Calculated properties

double perovskite Cs2NaInBr6 by DD-RSH-CAM → calculated widest gap in the density of states around E_F 4.477 eV, calculated occupied-unoccupied gap 4.477 eV
tetragonal Ti3RuCoCu (space group P4mm), Ti-site Sc (next to 4 Co, 4 Ru and 6 Ti), 1 out of 12 by DFT (PBEsol) → average DOS within approximately ±0.4 eV of the Fermi level 0.909 states/eV per atom